Simulation summary

Q: What does PET-OMAD-S (machine-learned potential) give for Al2Ga3N5 (space group Imm2, no. 44)?
A: The Debye characteristic temperature from elastic data is 680.7 K.

Q: What does BLYP+D3(BJ) give for Ba2MgS2I2 (space group I4/mmm)?
A: The Debye characteristic temperature from elastic data is 220.4 K.

Q: What does PBEsol give for CaSc2ZrO6 (space group R-3, no. 148)?
A: The Debye characteristic temperature from elastic data is 601.2 K.

Task: estimate the PBEsol result for In3GaP3Sb (space group Pmm2, no. 25).
Answer: Debye characteristic temperature from elastic data 274.6 K

Task: estimate the HSE06 result for Sc4Sb3Se (space group Cmmm, no. 65).
Answer: Debye characteristic temperature from elastic data 335.1 K

Q: What does PBEsol give for Rh5Co (space group P4/mmm, no. 123)?
A: The Debye characteristic temperature from elastic data is 511.2 K.

Q: What does PBEsol give for LiAlSe2 (space group P-3m1)?
A: The Debye characteristic temperature from elastic data is 348.9 K.

Task: estimate the PBEsol result for GaAl4N5 (space group I-4).
Answer: Debye characteristic temperature from elastic data 825.1 K